1. KTl2NdI6 (No. 146): r2SCAN+rVV10 shifted to the HSE06 gap (remark: 4f levels left out) absorption threshold for vertical transitions at α = 1 μm⁻¹ 3.78 eV, calculated absorption onset energy minus bandgap 0.08 eV, absorption threshold for vertical transitions at α = 10 μm⁻¹ 3.94 eV, direct absorption coefficient at 589 nm 0.00 per μm, ideal solar cell efficiency for a 0.5 μm thick absorber with direct absorption only 0.3 %
2. Na3GaH6 (No. 36): r2SCAN shifted to the HSE06 gap absorption threshold for vertical transitions at α = 1 μm⁻¹ 4.16 eV, calculated absorption onset energy minus bandgap 0.64 eV, absorption threshold for vertical transitions at α = 10 μm⁻¹ 5.00 eV, direct absorption coefficient at 589 nm 0.00 per μm, ideal solar cell efficiency for a 0.5 μm thick absorber with direct absorption only 0.1 %
3. RbTlAu2I4 (No. 23): r2SCAN shifted to the HSE06 gap + spin-orbit coupling absorption threshold for vertical transitions at α = 1 μm⁻¹ 2.94 eV, calculated absorption onset energy minus bandgap 0.16 eV, absorption threshold for vertical transitions at α = 10 μm⁻¹ 3.32 eV, direct absorption coefficient at 589 nm 0.00 per μm, ideal solar cell efficiency for a 0.5 μm thick absorber with direct absorption only 5.2 %
4. PrV2O6(IO3) (Pbcm): r2SCAN shifted to the HSE06 gap (remark: 4f levels left out) absorption threshold for vertical transitions at α = 1 μm⁻¹ 4.01 eV, calculated absorption onset energy minus bandgap 0.09 eV, absorption threshold for vertical transitions at α = 10 μm⁻¹ 4.39 eV, direct absorption coefficient at 589 nm 0.00 per μm, ideal solar cell efficiency for a 0.5 μm thick absorber with direct absorption only 0.0 %
5. NaMoO2(PO4) (No. 14): r2SCAN shifted to the HSE06 gap absorption threshold for vertical transitions at α = 1 μm⁻¹ 4.30 eV, calculated absorption onset energy minus bandgap 0.14 eV, absorption threshold for vertical transitions at α = 10 μm⁻¹ 4.66 eV, direct absorption coefficient at 589 nm 0.00 per μm, ideal solar cell efficiency for a 0.5 μm thick absorber with direct absorption only 0.0 %
6. C22H42N4NiO6 (No. 2): r2SCAN+rVV10 shifted to the HSE06 gap absorption threshold for vertical transitions at α = 1 μm⁻¹ 5.86 eV, calculated absorption onset energy minus bandgap 1.15 eV, absorption threshold for vertical transitions at α = 10 μm⁻¹ 7.15 eV, direct absorption coefficient at 589 nm 0.00 per μm, ideal solar cell efficiency for a 0.5 μm thick absorber with direct absorption only 0.0 %
7. KLiZrCl6 (No. 163): r2SCAN+rVV10 shifted to the HSE06 gap absorption threshold for vertical transitions at α = 1 μm⁻¹ 5.16 eV, calculated absorption onset energy minus bandgap 0.01 eV, absorption threshold for vertical transitions at α = 10 μm⁻¹ 5.21 eV, direct absorption coefficient at 589 nm 0.00 per μm, ideal solar cell efficiency for a 0.5 μm thick absorber with direct absorption only 0.0 %
8. CsTlGa2Cl8 (No. 148): r2SCAN+rVV10 shifted to the HSE06 gap absorption threshold for vertical transitions at α = 1 μm⁻¹ 5.48 eV, calculated absorption onset energy minus bandgap 0.09 eV, absorption threshold for vertical transitions at α = 10 μm⁻¹ 5.86 eV, direct absorption coefficient at 589 nm 0.00 per μm, ideal solar cell efficiency for a 0.5 μm thick absorber with direct absorption only 0.0 %
9. Sr4PtZr3O12 (No. 2): r2SCAN shifted to the HSE06 gap absorption threshold for vertical transitions at α = 1 μm⁻¹ 4.04 eV, calculated absorption onset energy minus bandgap 0.62 eV, absorption threshold for vertical transitions at α = 10 μm⁻¹ 5.10 eV, direct absorption coefficient at 589 nm 0.00 per μm, ideal solar cell efficiency for a 0.5 μm thick absorber with direct absorption only 0.1 %
10. Na2SeO4 (Cmcm): r2SCAN shifted to the HSE06 gap absorption threshold for vertical transitions at α = 1 μm⁻¹ 6.43 eV, calculated absorption onset energy minus bandgap 0.86 eV, absorption threshold for vertical transitions at α = 10 μm⁻¹ 6.86 eV, direct absorption coefficient at 589 nm 0.00 per μm, ideal solar cell efficiency for a 0.5 μm thick absorber with direct absorption only 0.0 %
11. C12H11IN2O (No. 2): r2SCAN+rVV10 shifted to the HSE06 gap absorption threshold for vertical transitions at α = 1 μm⁻¹ 4.04 eV, calculated absorption onset energy minus bandgap 0.09 eV, absorption threshold for vertical transitions at α = 10 μm⁻¹ 4.07 eV, direct absorption coefficient at 589 nm 0.00 per μm, ideal solar cell efficiency for a 0.5 μm thick absorber with direct absorption only 0.0 %
12. perovskite-type CuTa2O6 (No. 47): r2SCAN shifted to the HSE06 gap absorption threshold for vertical transitions at α = 1 μm⁻¹ 3.60 eV, calculated absorption onset energy minus bandgap 0.46 eV, absorption threshold for vertical transitions at α = 10 μm⁻¹ 3.88 eV, direct absorption coefficient at 589 nm 0.00 per μm, ideal solar cell efficiency for a 0.5 μm thick absorber with direct absorption only 0.9 %